Q: What does r2SCAN+rVV10 give for monoclinic UScBa₂S₆ (P2₁/c)?
A: The Sc NQCC (absolute value) is 1.78 MHz and the highest zero-field quadrupole resonance frequency of the Sc nuclei is 0.381 MHz.

Q: What does r2SCAN+U+rVV10 give for CsWOBr4 (C2)?
A: The formation energy is -1.34 eV per atom.

Q: What does r2SCAN+rVV10 give for RbPa2Br11 (I4/mcm)?
A: The calculated direct gap E_g,dir with spin-orbit coupling included is 2.00 eV.

Task: estimate the r2SCAN meta-GGA result for orthorhombic WUB₄ (Cmmm).
Answer: net magnetization 0.00 μB/atom